Calculated properties

[HSE06 with spin-orbit coupling] Sb4Te2S (R-3m): E_inv (HSE06, negative for inverted bands) = -1.12 eV